Simulation summary

r2SCAN gives the (110) surface of rock-salt NaCl in Fm-3m (4.0 Å film) (remark: doubtful: it includes the strain energy of another functional's geometry) a surface formation energy of 0.34 J m-2. In the lab, NaCl (Fm-3m) shows a surface energy of 0.3 J/m² (in air, splitting). SevenNet-0 (machine-learned potential) gives NiPtGe2(100) surface in Pmn21, #31 (7.3 Å thick film) a surface formation energy of 0.86 J m-2. rigid-ion Morse (force field) gives GeSiO4(010) surface in Pc, #7 (7.1 Å thick film) (remark: doubtful) a surface formation energy of 2.01 J m-2. PBEsol gives covellite copper(II) sulfide(0001) surface (21.6 Å thick film) a surface formation energy of 0.71 J m-2. PBEsol predicts that AgCoSb2(10-10) surface in P-3m1, #164 (3.5 Å thick film) (remark: doubtful: it includes the strain energy of another functional's geometry) has a surface formation energy of 0.96 J m-2. PBEsol predicts that NbTaSb2(100) surface in Imm2, #44 (7.4 Å thick film) has a surface formation energy of 1.92 J m-2. PET-OMat-S (machine-learned potential) predicts that Al2Li3(0001) surface in R-3m, #166 (14.1 Å thick film) has a surface formation energy of 1.80 J m-2. PBE predicts that cobalt(110) surface in Fm-3m, #225 (3.7 Å thick film) (remark: doubtful: it includes the strain energy of another functional's geometry) has a surface formation energy of 2.50 J m-2. Experiment gives Co (Fm-3m) a mean surface energy of 2.282 J/m² (high temperature, near melting point).